formula & space group & system & functional & result \\
\hline
B2 O6 Rh1 Y1 & No. 148 & - & r2SCAN meta-GGA & ΔE$_f$ -2.5 eV atom⁻¹ \\
Hf1 Mg1 O8 Sb2 & No. 71 & temperature: 300, grain: 20 & Boltzmann equation in PET-MAD, on a structure that the potential relaxed and DFT didn't & coherence fraction κ$_C$/κ$_L$ at room temperature (MLIP, BTE) 1.18 %; MLIP-BTE ratio of four-phonon to total scattering for heat-conducting modes at room temperature 3.5 %; phonon mean free path at 50% cumulative lattice thermal conductivity at room temperature (BTE, machine-learning potential) 75.1 nm; lattice thermal conductivity along the a axis at room temperature from the Boltzmann transport equation with a machine learning interatomic potential 14.34 W/m·K; bb component of the lattice thermal conductivity tensor at room temperature (BTE with MLIP force constants) 23.11 W/m·K; κ$_{ph}$ ∥ c (300 K, BTE, ML potential) 26.81 W/m·K \\
Al4 Co8 Fe3 Ti1 & No. 221 & - & r2SCAN meta-GGA & shear modulus 121 GPa; Young's modulus 302 GPa \\
In3S2 & C2/m & temperature: 300 & r2SCAN meta-GGA & max. principal κ$_L$ (300 K, BTE, r2SCAN) 0.78 W/m·K; lattice contribution to the thermal conductivity at room temperature (directional average, single isotope per element, r2SCAN + BTE) 0.58 W/m·K; Γ$_{4ph}$/Γ$_{total}$ of heat-carrying phonons at room temperature (r2SCAN, BTE) 20.5 %; Λ$_{50}$ at room temperature (phonon BTE, r2SCAN) 6.6 nm; κ$_{lat}$ along the a axis at room temperature from the phonon Boltzmann equation in r2SCAN 0.57 W/m·K; component of the lattice thermal conductivity tensor along b at room temperature (DFT-r2SCAN, BTE) 0.78 W/m·K \\
Ba5Sr2La6Mg16Au18Te13 & P4/mmm & wavelength: 633, thickness: 10 & r2SCAN meta-GGA & lowest principal plasma energy 0.06 eV; principal plasma energy ratio ħω_p,mid/ħω_p,max 1; reflectivity R(λ = 633 nm) 67 %; −ε′/ε″ (633 nm) 1.14; L* 79; red–green coordinate a* 2 \\
Hf1 N5 Sc3 Ti1 & No. 160 & - & r2SCAN meta-GGA & lowest principal plasma energy 3.44 eV; principal plasma energy ratio ħω_p,mid/ħω_p,max 1; α$_{sol}$ (flat surface) 44 %; T$_{vis}$ (daylight, 200 nm thick film) 6 %; −ε′/ε″ (555 nm) 0.00; reflectivity R(λ = 555 nm) 7 % \\
Al1 Cs1 Mg1 P2 & No. 66 & - & HSE06 hybrid DFT & magnetic moment per atom 0.0 μ_B/atom \\
Cu3 O2 & No. 65 & - & r²SCAN+U & maximum local moment m$_{max}$ 0.65 μB; saturation magnetic polarisation J$_s$ 0.00 T; FM stabilisation energy against the most favourable competing order -22 meV per magnetic atom \\